Calculated properties

Compound & System & Theory & Remark & Result \\
\hline
Si–N bond-breaking reaction between H$_{2}$PO$_{4}$⁻ and a cluster mimicking silicon nitride (Si(NH$_{2}$)$_{3}$-NH$_{2}$) under aqueous conditions & 3 further explicit waters, etchant at 1 mol/L, associative path & PBE0-D3(BJ)/SMD//B3LYP-D4 & this method missed its lab check & ΔG$_{RC}$ relative to isolated reactants (T = 25 °C) -1.9 kJ mol⁻¹; ΔG‡(TS1) vs. separated reactants (Si–O formation, 25 °C) 28.1 kJ mol⁻¹; relative free energy ΔG of the adduct IM1 at 25 °C (separated reactants taken as zero) -22.4 kJ mol⁻¹; ΔG(separated reactants → adduct Int2) at 25 °C -22.9 kJ mol⁻¹; G(TS2) − G(separated reactants) for the Si–N bond-breaking step at 25 °C -13.3 kJ mol⁻¹; Gibbs energy ΔG of the post-reactive complex relative to the reactants at infinite separation (25 °C) -90.1 kJ mol⁻¹ \\
rupture of the Si–N linkage of Si(OH)$_{3}$–N(SiH$_{3}$)$_{2}$ (a molecular model of silicon nitride) by H$_{3}$PO$_{4}$ and H$_{3}$O⁺ acting together in water & 3 further explicit waters, etchant at 1 mol/L, its parts already together, associative path & LC-ωPBE-D3(BJ)/SMD//B3LYP-D4 & this method missed its lab check & ΔG$_{RC}$ relative to isolated reactants (T = 25 °C) 14.0 kJ mol⁻¹; ΔG‡(TS1) vs. separated reactants (Si–O formation, 25 °C) 52.4 kJ mol⁻¹; ΔG(INT) vs. separated reactants (adduct, 25 °C) 17.3 kJ mol⁻¹; G(TS2) − G(separated reactants) for the Si–N bond-breaking step at 25 °C 30.5 kJ mol⁻¹; Gibbs energy ΔG of the post-reactive complex relative to the reactants at infinite separation (25 °C) -22.2 kJ mol⁻¹ \\
the aqueous cleavage of the Si-O bond of Si(CH2Cl)(OH)2-OSiH3 (a cluster model of a low-k film or a silane's monolayer) by water (helped by H3PO4) & 3 further explicit waters, etchant at 1 mol/L, associative path & LC-ωPBE-D3(BJ)/SMD//B3LYP-D4 & this method missed its lab check & ΔG$_{RC}$ relative to isolated reactants (T = 25 °C) 15.3 kJ mol⁻¹; ΔG(INT) vs. separated reactants (adduct, 25 °C) 88.2 kJ mol⁻¹; Gibbs energy ΔG of the post-reactive complex relative to the reactants at infinite separation (25 °C) 33.2 kJ mol⁻¹ \\
cleavage of the Si–N bond of the silicon nitride cluster model Si(NHSiH$_{3}$)$_{2}$(OH)-NHSiH$_{3}$ by HF in aqueous solution & 3 further explicit waters, etchant at 1 mol/L, associative path & ωB97M-V/SMD//B3LYP-D4 & this method missed its lab check & ΔG$_{RC}$ relative to isolated reactants (T = 25 °C) 32.5 kJ mol⁻¹; ΔG‡(TS1) vs. separated reactants (Si–F formation, 25 °C) 45.4 kJ mol⁻¹; relative free energy ΔG of the adduct IM1 at 25 °C (separated reactants taken as zero) -8.1 kJ mol⁻¹; ΔG(separated reactants → adduct Int2) at 25 °C -4.8 kJ mol⁻¹; G(TS2) − G(separated reactants) for the Si–N bond-breaking step at 25 °C 2.5 kJ mol⁻¹; Gibbs energy ΔG of the post-reactive complex relative to the reactants at infinite separation (25 °C) -25.4 kJ mol⁻¹ \\
Si–H cleavage reaction of SiH$_{2}$F-H with OH⁻ in water & 3 further explicit waters, etchant at 1 mol/L, associative path & LC-ωPBE-D3(BJ)/SMD//B3LYP-D4 & this method missed its lab check & ΔG$_{RC}$ relative to isolated reactants (T = 25 °C) 35.0 kJ mol⁻¹; ΔG(INT) vs. separated reactants (adduct, 25 °C) -18.6 kJ mol⁻¹; free energy of the second transition state (Si–H bond breaking with 2 hydrogen transfers) with respect to the isolated reactants at 25 °C 41.3 kJ mol⁻¹; Gibbs energy ΔG of the post-reactive complex relative to the reactants at infinite separation (25 °C) -93.7 kJ mol⁻¹ \\
splitting of the silicon–hydrogen bond of Si(OSiH$_{3}$)$_{2}$(SiH$_{3}$)–H (a cluster mimicking the native oxide film on silicon) by OH⁻ in water & 3 further explicit waters, etchant at 1 mol/L, associative path & PBE0-D3(BJ)/SMD//B3LYP-D4 & this method missed its lab check & ΔG$_{RC}$ relative to isolated reactants (T = 25 °C) 38.0 kJ mol⁻¹; free energy of TS1 (Si–O formation with H transfer) relative to the isolated reactants at 25 °C 41.6 kJ mol⁻¹; ΔG(INT) vs. separated reactants (adduct, 25 °C) 1.2 kJ mol⁻¹; free energy of the second transition state (Si–H bond breaking with 2 hydrogen transfers) with respect to the isolated reactants at 25 °C 30.2 kJ mol⁻¹; Gibbs energy ΔG of the post-reactive complex relative to the reactants at infinite separation (25 °C) -100.9 kJ mol⁻¹ \\
aqueous cleavage of the Si-N bond of SiF3-NHSiH3 (a cluster model of silicon nitride) by acetic acid & 3 further explicit waters, etchant at 1 mol/L, associative path & ωB97M-V/SMD//B3LYP-D4 & this method missed its lab check & ΔG$_{RC}$ relative to isolated reactants (T = 25 °C) 22.8 kJ mol⁻¹; relative free energy ΔG of the adduct IM1 at 25 °C (separated reactants taken as zero) 12.2 kJ mol⁻¹; ΔG(separated reactants → adduct Int2) at 25 °C 18.8 kJ mol⁻¹; Gibbs free energy of the third intermediate (adduct) relative to the separated reactants at 25 °C -11.5 kJ mol⁻¹; ΔG(TS4) vs. separated reactants (Si-O formation, 25 °C) 7.5 kJ mol⁻¹; Gibbs free energy of the fourth intermediate (adduct) relative to the separated reactants at 25 °C -8.6 kJ mol⁻¹ \\
Ge–O scission in SiGe oxide by Cl⁻(aq) (cluster model: Ge(OH)$_{3}$-OSiH$_{3}$) & 3 further explicit waters, etchant at 1 mol/L, associative path & LC-ωPBE-D3(BJ)/SMD//B3LYP-D4 & this method missed its lab check & ΔG$_{RC}$ relative to isolated reactants (T = 25 °C) 10.6 kJ mol⁻¹; ΔG‡(TS1) vs. separated reactants (Ge–Cl formation, 25 °C) 41.1 kJ mol⁻¹; ΔG(INT) vs. separated reactants (adduct, 25 °C) 37.1 kJ mol⁻¹; G(TS2) − G(separated reactants) for the Ge–O bond-breaking step at 25 °C 82.7 kJ mol⁻¹; Gibbs energy ΔG of the post-reactive complex relative to the reactants at infinite separation (25 °C) 40.9 kJ mol⁻¹ \\
aqueous-phase hydrolysis of the Si-O linkage by H$_{3}$O⁺ in the Si(OH)$_{2}$F-OSiH$_{3}$ cluster representing SiO$_{2}$ & 1 further explicit water, etchant at 1 mol/L, associative path & PBE0-D3(BJ)/SMD//B3LYP-D4 & this method missed its lab check; with so few waters the separated reactants lie too high, so the etchant seems too reactive & ΔG$_{RC}$ relative to isolated reactants (T = 25 °C) 22.2 kJ mol⁻¹; ΔG(INT) vs. separated reactants (adduct, 25 °C) 80.2 kJ mol⁻¹; Gibbs energy ΔG of the post-reactive complex relative to the reactants at infinite separation (25 °C) 47.4 kJ mol⁻¹ \\
SiH$_{3}$-H + HO$_{2}$⁻ reaction (Si–H oxidation in water) & 3 further explicit waters, etchant at 1 mol/L, multistep oxidation & ωB97M-V/C-PCM//B3LYP-D4 & this method missed its lab check & ΔG$_{RC}$ relative to isolated reactants (T = 25 °C) 20.7 kJ mol⁻¹; ΔG‡(TS1) vs. separated reactants (Si–O formation, 25 °C) 31.5 kJ mol⁻¹; ΔG(INT) vs. separated reactants (adduct, 25 °C) 12.4 kJ mol⁻¹; relative Gibbs energy of TS2 at 25 °C (forming H-O, breaking Si-H and O-O, transferring H, separated reactants = 0) 75.7 kJ mol⁻¹; Gibbs energy ΔG of the post-reactive complex relative to the reactants at infinite separation (25 °C) -423.5 kJ mol⁻¹ \\
aqueous Si–N bond cleavage in Si(NHSiH$_{3}$)$_{2}$F-NHSiH$_{3}$ (Si3N4 cluster model) by H2O with the assistance of HF & 3 further explicit waters, etchant at 1 mol/L, associative path & LC-ωPBE-D3(BJ)/SMD//B3LYP-D4 & this method missed its lab check & ΔG$_{RC}$ relative to isolated reactants (T = 25 °C) 30.1 kJ mol⁻¹; ΔG‡(TS1) vs. separated reactants (Si–O formation, 25 °C) 58.2 kJ mol⁻¹; relative free energy ΔG of the adduct IM1 at 25 °C (separated reactants taken as zero) 46.3 kJ mol⁻¹; G$_{rel}$ of the 2nd TS (2 H transfers, T = 25 °C, zero at isolated reactants) 56.3 kJ mol⁻¹; ΔG(separated reactants → adduct Int2) at 25 °C 21.3 kJ mol⁻¹; Gibbs free energy of the third intermediate (adduct) relative to the separated reactants at 25 °C 24.2 kJ mol⁻¹ \\
the aqueous oxidation of the Si-Si bond of SiH2(OH)-SiH2F (a cluster model of silicon) by peracetic acid & 3 further explicit waters, etchant at 1 mol/L, multistep oxidation & LC-ωPBE-D3(BJ)/SMD//B3LYP-D4 & this method missed its lab check & ΔG$_{RC}$ relative to isolated reactants (T = 25 °C) 12.9 kJ mol⁻¹; ΔG of the pre-cleavage intermediate measured from the separated reactants at 25 °C 32.6 kJ mol⁻¹; ΔG‡ of TS2 measured from the separated reactants at 25 °C (Si–O formation with Si–Si and O–O scission) 81.4 kJ mol⁻¹; Gibbs energy ΔG of the post-reactive complex relative to the reactants at infinite separation (25 °C) -548.7 kJ mol⁻¹ \\
the aqueous cleavage of the Si-C bond of SiF3-CH2SiH3 (a cluster model of SiC or SiCO) by HF & 3 further explicit waters, etchant at 1 mol/L, associative path & DLPNO-CCSD(T)/CBS//B3LYP-D4 plus ωB97M-V/SMD solvation & this method missed its lab check & ΔG$_{RC}$ relative to isolated reactants (T = 25 °C) 33.2 kJ mol⁻¹; free energy of TS1 (Si–F formation with H transfer) relative to the isolated reactants at 25 °C 48.0 kJ mol⁻¹; ΔG(INT) vs. separated reactants (adduct, 25 °C) 23.2 kJ mol⁻¹; Gibbs energy of the second transition state relative to the separated reactants (Si-O forms, Si-C breaks and 2 H transfers, 25 °C) 152.5 kJ/mol; Gibbs energy ΔG of the post-reactive complex relative to the reactants at infinite separation (25 °C) -58.3 kJ mol⁻¹ \\
neutral aqueous hydrolysis of GeH(SiH$_{3}$)$_{2}$–SiH$_{3}$ (a cluster mimicking SiGe) at the Ge–Si bond & 3 further explicit waters, in pure water, direct path with no adduct & LC-ωPBE-D3(BJ)/SMD//B3LYP-D4 & this method missed its lab check & ΔG$_{RC}$ relative to isolated reactants (T = 25 °C) 20.4 kJ mol⁻¹; ΔG(TS) vs. isolated reactants at 25 °C (Ge–O formation, Ge–Si scission, 4 H transfers) 205.8 kJ mol⁻¹; Gibbs energy ΔG of the post-reactive complex relative to the reactants at infinite separation (25 °C) 38.8 kJ mol⁻¹ \\
splitting of SiF$_{3}$–CH$_{3}$ (a cluster mimicking low-k organosilica) at the Si–C bond by H$_{3}$PO$_{4}$ under aqueous conditions & 3 further explicit waters, etchant at 1 mol/L, associative path & r2SCAN-D4/SMD//B3LYP-D4 & this method missed its lab check & ΔG$_{RC}$ relative to isolated reactants (T = 25 °C) 29.7 kJ mol⁻¹; ΔG‡(TS1) vs. separated reactants (Si–O formation, 25 °C) 38.7 kJ mol⁻¹; ΔG(INT) vs. separated reactants (adduct, 25 °C) 35.0 kJ mol⁻¹; Gibbs energy of the second transition state relative to the separated reactants (Si-O forms, Si-C breaks and H transfer, 25 °C) 140.4 kJ/mol; Gibbs energy ΔG of the post-reactive complex relative to the reactants at infinite separation (25 °C) -52.7 kJ mol⁻¹ \\
the aqueous cleavage of the Si-Cl bond of Si(SiH3)3-Cl (a cluster model of silicon after a halogen's etch) by HF & 3 further explicit waters, etchant at 1 mol/L, associative path & ωB97M-V/SMD//B3LYP-D4 & this method missed its lab check & ΔG$_{RC}$ relative to isolated reactants (T = 25 °C) 25.2 kJ mol⁻¹; ΔG‡(TS1) vs. separated reactants (Si–F formation, 25 °C) 29.2 kJ mol⁻¹; ΔG(INT) vs. separated reactants (adduct, 25 °C) 16.0 kJ mol⁻¹; Gibbs energy ΔG of the post-reactive complex relative to the reactants at infinite separation (25 °C) -5.1 kJ mol⁻¹ \\